Computed values

Al2SiTe in I-42d was studied in DD-r2SCANH with spin-orbit coupling, where its energy by which the lowest direct gap exceeds the band gap with the DD-r2SCANH functional equals 0.00 eV.

Na2Te4O9 in P-1 was studied in DD-r2SCANH with spin-orbit coupling, where its energy by which the lowest direct gap exceeds the band gap with the DD-r2SCANH functional equals 0.17 eV.